Pd3Zn in Pm-3m, No. 221 was studied in r2SCAN, where its volume equals 14.5 Å3/atom.
La2YLuO6 in P21/c, No. 14 was studied in MACE-MPA-0+D3(BJ) (machine-learned potential), where its volume equals 14.8 Å3/atom.
TeSe2 in C2 (-0.75% biaxial strain in the (010) plane) was studied in PET-OMAD-S+D3(BJ) (machine-learned potential) (remark: doubtful: it relaxed to a cell whose proportions differ from the given one's by over 8%), where its volume equals 24.0 Å3/atom.
Within PBEsol, Co2Ni2GeSi in P4mm, No. 99 is found to have a volume of 11.3 Å3/atom.